Task: estimate the harmonic transition-state theory on optB88-vdW//rev-vdW-DF2 result for the reaction H2O* → OH* + H* on Mo(110) precovered with 2.3 acac per nm² (1.75 nm² cell, acac: acetylacetonate) (remark: the same calculation in rev-vdW-DF2 missed its lab check on clean surfaces' barriers; the layer has a lower arrangement that the search missed; the barrier may be too high, as the path starts above the reactants' lowest state; any barrier to entering the layer is left out).
Answer: log10 of the unblocked reaction probability per gas-surface encounter at 300 °C (no blocking by the layer) -2.2